First-principles data

crystal, symmetry, theory, remark, highest zone-center phonon [cm⁻¹]
HfMoN2, #187, PET-OMat-S (machine-learned potential), without LO-TO splitting, 578